First-principles data

Within LAK on r2SCAN geometries, an O atom (neighbours In at 2.02 Å (which has 5 O), In at 2.16 Å (5 O), In at 2.25 Å (5 O); 2.64 Å from the defect) at an O vacancy (charge +1; the missing O was bonded to 3 In and 1 Ga; nearest metals In at 2.1 Å, In at 2.3 Å, Ga at 2.7 Å, In at 2.8 Å and In at 3.6 Å) in amorphous InGaZnO4 (cooled at 270 K/ps) (remark: a learned potential made the glass; it may ionize in a larger cell; this form is never the stable one in HSE06) is found to have a s-channel spin population in the atom's projector augmented-wave sphere of 0.010 electrons and an on-site p spin magnetisation within the PAW radius of 0.060 electrons.